Computed values

According to r2SCAN, K2SnSe3 [P-1] (-0.5% biaxial strain in the (001) plane) has a calculated band gap of 2.14 eV. At the LDA level, Al2NP [Cm] (-3% uniaxial strain along [100]) (remark: doubtful: the gap is so narrow that the bands may be crossed or inverted) shows a calculated band gap of 0.13 eV.